First-principles data

When a full inhibitor layer of hexamethyldisilazane (bound by SiMe3(NHSiMe3) → SiC3H10N* + SiC3H9*) on clean Mo(110) (in-plane cell area 1.54 nm², areal density of 1.3 molecules/nm²) is calculated with r2SCAN+rVV10, the average N-Mo bond length to the surface is 2.20 Å, the mean q<sub>B</sub> of the largest adsorbed fragment of each molecule is -0.63 e and the dipole moment change per cell with respect to the uninhibited surface (positive end outward = positive) is 1.14 e Å.